Computed values

- bare Pt(111) facet, reaction C5H5* + H* → CpH (ligand's removal by adsorbed hydrogen; following CpH → C5H5* + H*), 1.07 nm² cell: r2SCAN+rVV10 (remark: its electronic state is in doubt) change in activation barrier due to zero-point energy -0.07 eV, zero-point energy correction to the reaction energy to the separated products 0.06 eV